Calculated properties

crystal  space group  case  theory  result
BaSr5Si2O10  Fmm2  -1.2% biaxial strain in the (001) plane  DFT-PBEsol  energy relative to the unstrained cell 2.169 meV/atom; mean in-plane stress, positive in tension -2.033 GPa
ordered Sc$_{0.5}$Ga$_{0.5}$N  R$\bar{3}$m, #166  +2.4% uniaxial strain parallel to [11$\bar{2}$0]  SCAN+rVV10  energy relative to the unstrained cell 4.382 meV/atom; uniaxial stress, positive in tension 6.142 GPa
cooperite (PtS)  -  +2% uniaxial strain parallel to [100]  rVV10  energy relative to the unstrained cell 3.407 meV/atom; uniaxial stress, positive in tension 2.833 GPa
Ba$_{2}$CdTeO$_{6}$  R$\bar{3}$, #148  biaxially strained by +3.6% in the (0001) plane  DFT-r2SCAN  energy relative to the unstrained cell 23.92 meV/atom; mean in-plane stress, positive in tension 7.025 GPa